{"compound": "Al3Pt2", "space_group": "P-3m1, No. 164", "system": "stoichiometric crystal", "method": "RPBE + transition-state theory with r2SCAN vibrations", "remark": "the same calculation in r2SCAN missed its lab check on diffusion in compounds; a lower path may exist", "Arrhenius activation energy of the basal-plane mass-transport diffusion coefficient of Pt (not the tracer coefficient) at 300 °C [eV]": 3.34, "log10 D of Pt (D in cm²/s, net transport, not tracer) at 100 °C, perpendicular to the c axis": -45.6, "log10 D of Pt (D in cm²/s, net transport, not tracer) at 300 °C, perpendicular to the c axis": -29.9, "log10 D of Pt (D in cm²/s, net transport, not tracer) at 400 °C, perpendicular to the c axis": -25.5}
{"compound": "Pt2Si", "space_group": "I4/mmm, No. 139", "system": "stoichiometric crystal", "method": "RPBE + transition-state theory with r2SCAN vibrations", "remark": "the same calculation in r2SCAN missed its lab check on diffusion in compounds; a lower path may exist", "local Arrhenius slope −kB ∂ln D/∂(1/T) at 300 °C for net-transport, non-tracer D of Pt along c [eV]": 2.62, "log₁₀(Dc / cm² s⁻¹) for net Pt transport at 100 °C (non-tracer)": -36.6, "log₁₀(Dc / cm² s⁻¹) for net Pt transport at 300 °C (non-tracer)": -24.2, "log₁₀(Dc / cm² s⁻¹) for net Pt transport at 400 °C (non-tracer)": -20.8}